First-principles data

When TS2 for cleavage of the Si–O bond of the SiO₂ model cluster Si(OH)₃-OSiH₃ by H₃PO₄ in water (6 further explicit waters, etchant at 1 mol/L, associative path; at this point: H transfer) is calculated with ωB97M-V/SMD//B3LYP-D4, the Si-O Wiberg bond order (bond to the leaving group) is 0.43, the intrinsic atomic orbital charge on the central Si is 1.87 e and the intrinsic atomic orbital charge on the leaving O is -0.88 e. When the second transition state in the aqueous cleavage of the Si-O bond of Si(OH)2F-OSiH3 (a cluster model of SiO2) by HF2⁻ (no further explicit waters, etchant at 1 mol/L, associative path; at this point: Si-O breaks and H transfer) is calculated with ωB97M-V/SMD//B3LYP-D4, the Si-O Wiberg bond order (bond to the leaving group) is 0.25, the intrinsic atomic orbital charge on the central Si is 1.99 e and the intrinsic atomic orbital charge on the leaving O is -0.91 e. When aqueous HF + Si(OH)F₂-OSiH₃ (SiO₂ cluster model), fourth transition state of Si-O bond cleavage (1 further explicit water, etchant at 1 mol/L, associative path; at this point: Si-O breaks) is calculated with ωB97M-V/SMD//B3LYP-D4 (remark: a structure keeps a stray imaginary mode), the Si-O Wiberg bond order (bond to the leaving group) is 0.14, the intrinsic atomic orbital charge on the central Si is 2.10 e and the intrinsic atomic orbital charge on the leaving O is -0.89 e. We ran ωB97M-V/SMD//B3LYP-D4 on Si(OSiH₃)F₂-OSiH₃ + F⁻ in water, first intermediate of Si-O bond cleavage (cluster model of SiO₂) (2 further explicit waters, etchant at 1 mol/L, associative path; at this point: adduct) and found that its Si-O Wiberg bond order (bond to the leaving group) is 0.69, its intrinsic atomic orbital charge on the central Si is 1.99 e and its intrinsic atomic orbital charge on the leaving O is -1.02 e. When the first transition state in the aqueous cleavage of the Si-O bond of SiF3-OAl(OH)3⁻ (a cluster model of a silicate of Al) by F⁻ (3 further explicit waters, etchant at 1 mol/L, associative path; at this point: Si-F forms) is calculated with ωB97M-V/SMD//B3LYP-D4 (remark: continuum solvation is poor at so high a charge), the Si-O Wiberg bond order (bond to the leaving group) is 0.89, the intrinsic atomic orbital charge on the central Si is 2.08 e, the intrinsic atomic orbital charge on the leaving O is -1.06 e and the Si-F Wiberg bond order (forming bond) is 0.10. When the second transition state in the aqueous cleavage of the Si-O bond of SiH(SiH3)2-OH (a cluster model of silicon) by water (3 further explicit waters, in pure water, associative path; at this point: H transfer) is calculated with ωB97M-V/SMD//B3LYP-D4, the Si-O Wiberg bond order (bond to the leaving group) is 0.54, the intrinsic atomic orbital charge on the central Si is 0.78 e and the intrinsic atomic orbital charge on the leaving O is -0.74 e. We ran ωB97M-V/SMD//B3LYP-D4 on the third transition state in the aqueous cleavage of the Si-O bond of Si(OH)3-OSiH3 (a cluster model of SiO2) by acid hydrolysis with H3O⁺ (4 further explicit waters, etchant at 1 mol/L, associative path; at this point: Si-O breaks and 2 H transfers) and found that its Si-O Wiberg bond order (bond to the leaving group) is 0.36, its intrinsic atomic orbital charge on the central Si is 1.89 e and its intrinsic atomic orbital charge on the leaving O is -0.85 e. We ran ωB97M-V/SMD//B3LYP-D4 on the second transition state in the aqueous cleavage of the Si-O bond of SiF3-OSi(NH2)3 (a cluster model of silicon oxynitride) by H3PO4 (3 further explicit waters, etchant at 1 mol/L, associative path; at this point: Si-O forms) and found that its Si-O Wiberg bond order (bond to the leaving group) is 0.61, its intrinsic atomic orbital charge on the central Si is 2.00 e, its intrinsic atomic orbital charge on the leaving O is -1.00 e and its Si-O Wiberg bond order (forming bond) is 0.07. When the second intermediate in the aqueous cleavage of the Si-O bond of SiF3-OHf(OH)3 (a cluster model of a silicate of Hf) by HF (3 further explicit waters, etchant at 1 mol/L, associative path; at this point: adduct) is calculated with ωB97M-V/SMD//B3LYP-D4, the Si-O Wiberg bond order (bond to the leaving group) is 0.63, the intrinsic atomic orbital charge on the central Si is 2.06 e and the intrinsic atomic orbital charge on the leaving O is -0.83 e. We ran ωB97M-V/SMD//B3LYP-D4 on the third transition state in the aqueous cleavage of the Si-O bond of Si(NH2)2(OH)-OSiH3 (a cluster model of silicon oxynitride) by H2F3⁻ (3 further explicit waters, etchant at 1 mol/L, associative path; at this point: Si-F forms) and found that its Si-O Wiberg bond order (bond to the leaving group) is 0.66, its intrinsic atomic orbital charge on the central Si is 1.88 e, its intrinsic atomic orbital charge on the leaving O is -1.02 e and its Si-F Wiberg bond order (forming bond) is 0.09. When TS2 for Si–O bond cleavage in Si(OSiH₃)(OH)₂-OSiH₃ (SiO₂ cluster model) by aqueous OH⁻ (6 further explicit waters, etchant at 1 mol/L, associative path; at this point: Si-O breaks) is calculated with ωB97M-V/SMD//B3LYP-D4, the Si-O Wiberg bond order (bond to the leaving group) is 0.22, the intrinsic atomic orbital charge on the central Si is 1.89 e and the intrinsic atomic orbital charge on the leaving O is -1.05 e.